Calculations on the reaction O-W(NtBu)2(NMe2)* + H2S → O-W(NtBu)2(SH)* + HNMe2 (co-reactant's ligand exchange; following O-H* + W(NtBu)2(NMe2)2 → O-W(NtBu)2(NMe2)* + HNMe2; the grafted W is bonded to one O of the surface) on (101) surface of α-cristobalite SiO<sub>2</sub> with 4.9 Q³ silanols per nm² (1.63 nm² surface cell) with RPBE//r2SCAN+rVV10 (remark: not checked against measurements) yield an E<sub>ads</sub> before reaction (negative = bound) of -0.06 eV, an energy of the separated products relative to the separated reactants of -0.28 eV, an energy of the adsorbed products relative to the separated reactants, prior to desorption of 0.18 eV and an E<sub>des</sub> of the gas-phase product of -0.46 eV.